DFT results

1. Ta2CrS6 (C2/m, monoclinic), sheet, layer number N = 1: rVV10 vacuum work function 5.4 eV
2. NbRu6Al5 (Immm, orthorhombic), (001) surface, 19.1 Å slab: r2SCAN vacuum work function 4.7 eV
3. Zr3Co2Ga4 (C2/m, monoclinic), (010) surface, 8.1 Å slab: r2SCAN vacuum work function 4.2 eV
4. TiNiSi (P-62m, hexagonal), (10-10) surface, 5.2 Å slab: PBEsol vacuum work function 3.7 eV
5. TiNb (Pm-3m, cubic), (110) surface, 18.2 Å slab: r2SCAN vacuum work function 4.6 eV
6. fluorite-type dysprosium dihydride, (110) surface, 3.7 Å slab: mBEEF vacuum work function 2.4 eV
7. V4AuAlC2 (P-6m2, hexagonal), (11-20) surface, 5.8 Å slab: HSE06 vacuum work function 4.0 eV
8. Sc2TiNbGe2 (P-4m2, tetragonal), (001) surface, 22.0 Å slab: LDA vacuum work function 3.2 eV
9. LaPd4Sn2 (P42/mnm, tetragonal), (001) surface, 8.5 Å slab: PBEsol vacuum work function 4.4 eV
10. Zr5In (Cmmm, orthorhombic), (010) surface, 13.6 Å slab: r2SCAN vacuum work function 3.8 eV
11. Ca2MgRh3, (10-10) film, slab thickness of about 10 Å, indexed in the ordered cell, Ca atoms nearest the surface replaced with La: vdW-DF3-opt1 vacuum work function 3.1 eV
12. MgZr3N4 (I4/mmm), (100) surface, 4.5 Å film: HISS vacuum work function 1.8 eV